Simulation summary

At the r2SCAN on HSE06 geometries level, Si on Al's site next to a vacancy of N in wurtzite AlN (P63mc) (charge -3, spin 1/2, about Cs symmetry, nucleus: N with 4 Al at 1.88 to 1.93 Å, 3.8 Å from the atom with the most spin, mean of 2 alike) (remark: in a test radical the isotropic part was over 25% off the all-electron value) shows an isotropic ¹⁴N hyperfine coupling a of 12.0 MHz and an axial ¹⁴N hyperfine coupling b (A∥ = a + 2b) of 1.66 MHz.

According to r2SCAN on HSE06 geometries, substitutional magnesium on the boron site in zinc-blende BN (charge +1, spin 1, about C3v symmetry, nucleus: N with 4 B at 1.55 to 1.57 Å, 2.37 Å from the atom with the most spin, mean of 6 alike) (remark: probably depends on the cell's size; in a test radical the isotropic part was over 25% off the all-electron value) has an isotropic ¹⁴N hyperfine coupling a of 2.25 MHz and an axial ¹⁴N hyperfine coupling b (A∥ = a + 2b) of 1.52 MHz.

According to DD-PBE0 on HSE06 geometries, Ga on Hf's site next to N on O's site in HfZrO4 (Pc) (polar orthorhombic phase, Hf and Zr in alternate (001) planes, charge +3, spin 1/2, on the O site with 1 Hf and 2 Zr at a mean 2.11 Å, about C1 symmetry, nucleus: N with 2 O at 1.30 to 1.35 Å and 1 Ga at 1.93 Å, part of the defect and with the most spin) has an isotropic ¹⁴N hyperfine coupling a of 41.2 MHz, an axial ¹⁴N hyperfine coupling b (A∥ = a + 2b) of 32.2 MHz, a quadrupole coupling eQVzz/h of ¹⁴N of 4.60 MHz and a net spin on the atom (in its Voronoi cell) of 0.528 electrons.

According to hybrid DFT (HSE06), substitutional lithium on the gallium site adjacent to substitutional indium on the gallium site in α-GaN (charge -1, spin 1/2, about Cs symmetry, nucleus: N with 3 Ga at 1.94 Å and 1 Li at 2.36 Å, with the most spin) has an isotropic ¹⁴N hyperfine coupling a of 29.7 MHz, an axial ¹⁴N hyperfine coupling b (A∥ = a + 2b) of 36.1 MHz, a quadrupole coupling eQVzz/h of ¹⁴N of 4.20 MHz, a field-gradient asymmetry η of 0.01, a net spin on the atom (in its Voronoi cell) of 0.773 electrons and a net s spin on the atom (in its PAW sphere) of 0.020 electrons.

At the hybrid DFT (HSE06) level, substitutional mercury on the silicon site in beta-Si$_3$N$_4$ (charge 0, spin 1, about Cs symmetry, nucleus: N with 3 Si at 1.72 to 1.73 Å, 4.79 Å from the atom with the most spin, mean of 2 alike) shows an isotropic ¹⁴N hyperfine coupling a of 2.36 MHz, an axial ¹⁴N hyperfine coupling b (A∥ = a + 2b) of 1.71 MHz, a quadrupole coupling eQVzz/h of ¹⁴N of -2.07 MHz, a field-gradient asymmetry η of 0.10, a net spin on the atom (in its Voronoi cell) of 0.059 electrons and a net s spin on the atom (in its PAW sphere) of 0.002 electrons.

At the r2SCAN on HSE06 geometries level, a nitrogen substitutional adjacent to a carbon substitutional in Ge-I (at the measured lattice, charge -2, spin 1/2, about C1 symmetry, nucleus: N with 1 C at 1.24 Å and 1 Ge at 1.86 Å, part of the defect, 4.2 Å from the atom with the most spin) (remark: probably depends on the cell's size; in a test radical the isotropic part was over 25% off the all-electron value) shows an isotropic ¹⁴N hyperfine coupling a of 0.97 MHz and an axial ¹⁴N hyperfine coupling b (A∥ = a + 2b) of 0.02 MHz.